rock-salt SSc (space group Fm$\bar{3}$m), Co incorporated on the Sc sublattice ($\mathrm{Co_{Sc}}$), 1 in 16
functional: optB88-vdW
density of states within about 0.4 eV of the Fermi level: 0.529 states/eV per atom

cobalt nickel silicide Co$_{2}$Ni$_{3}$Si$_{10}$ (space group Immm)
functional: r²SCAN
density of states within about 0.4 eV of the Fermi level: 0.149 states/eV per atom

Pt2BiTe3 (space group P-3m1), neutral Te vacancy, 36-atom cell
functional: r²SCAN
density of states within about 0.4 eV of the Fermi level: 0.404 states/eV per atom

D024 TiPd3 (space group P63/mmc)
functional: r²SCAN+rVV10
density of states within about 0.4 eV of the Fermi level: 0.444 states/eV per atom